First-principles data

Compound; Case; Method; Remark; Gibbs free energy of the reactant complex relative to the separated reactants at 25 °C [kJ/mol]; Activation free energy ΔG‡ from the isolated reactants to TS1 at 25 °C (H transfer with formation of the Si-F bond) [kJ/mol]; Relative Gibbs energy of intermediate 1 (adduct, 25 °C, separated reactants = 0) [kJ/mol]; Gibbs free energy of the second intermediate (adduct) relative to the separated reactants at 25 °C [kJ/mol]; Gibbs energy ΔG of the Si–N bond-breaking transition state TS3 at 25 °C referenced to infinitely separated reactants [kJ/mol]; ΔG of the product complex vs. separated reactants (25 °C) [kJ/mol]
aqueous cleavage of the Si-N bond of Si(NH2)2-NH in the ring Si(NH2)2NH(SiH2NH) (a cluster model of silicon nitride) by HF with H3O⁺; associative mechanism, 3 additional explicit waters, preformed etchant complex at 1 mol/L; ωB97M-V/SMD//B3LYP-D4; this method missed its lab check; -27.5; -14.8; -64.9; -127.3; -124.6; -237.5